Calculated properties

Calculations on Si_W-V_W pair in WSi2 (I4/mmm) with DFT-r2SCAN (remark: this method missed its lab check on diffusion in compounds; may not be converged with the cell's size) yield an effective defect formation energy in the stoichiometric compound at 300 °C of 5.68 eV.